DFT results

Task: estimate the PBEsol on HSE06 geometries result for Hf on Al's site next to interstitial H in θ-Al2O3 (space group C2/m) (charge -1, spin 1/2, on the Al site with 6 O at a mean 1.93 Å, about Cs symmetry, nucleus: Al with 4 O at 1.77 to 1.86 Å, 2.88 Å from the atom with the most spin).
Answer: quadrupole coupling eQVzz/h of ²⁷Al -4.76 MHz and net spin on the atom (in its Voronoi cell) 0.194 electrons

Q: What does PBEsol on HSE06 geometries give for Pd on Al's site in wurtzite AlN (space group P63mc) (charge +1, spin 1, about C3v symmetry, nucleus: Al with 4 N at 1.88 to 1.98 Å, 4.82 Å from the atom with the most spin)?
A: The quadrupole coupling eQVzz/h of ²⁷Al is 7.04 MHz and the net spin on the atom (in its Voronoi cell) is 0.000 electrons.